Computed values

## tantalum selenide Ta3Se4 [P6_3/m]
r²SCAN results
field gradient Vzz (Ta): -6.56 ×10²¹ V/m²
field gradient's asymmetry (Ta): 0.68
quadrupole coupling size (Ta): 503 MHz
highest NQR line (Ta): 102 MHz

## potassium tetrafluorocuprate(II) (K2CuF4) [Cmce]
r2SCAN+U results
field gradient Vzz (K): -0.90 ×10²¹ V/m²
field gradient's asymmetry (K): 0.00
quadrupole coupling size (K): 1.32 MHz
highest NQR line (K): 0.659 MHz
field gradient Vzz (Cu): -22.6 ×10²¹ V/m²
field gradient's asymmetry (Cu): 0.10